DFT results

formula; space group; functional; volume [Å³ per atom]
ZnNaP; P6̄m2, #187; DFT-r2SCAN; 20.5